Computed values

At the DFT-r2SCAN level, Lu_Bi in La2BiO2 (I4/mmm, tetragonal) (on 1 of 5 sublattice sites) shows an average distance from the dopant site to its 20 nearest neighbors of 3.886 Å and a change in average atomic volume of 4.913 %.
At the DFT-r2SCAN level, Hf substituting for Bi in Y2BiO2 (I4/mmm) (1 in 5) shows an average distance from the dopant site to its 20 nearest neighbors of 3.711 Å and a change in average atomic volume of 4.321 %.